First-principles data

formula  space group  method  result
Sb₃PS₂Se₄  No. 8  rVV10  mean distance from P to its nearest neighbour 2.172 Å; mean distance from Sb to its nearest neighbour 2.658 Å
Hg4C4PN7  P1  r2SCAN+rVV10  mean distance from P to its nearest neighbour 1.746 Å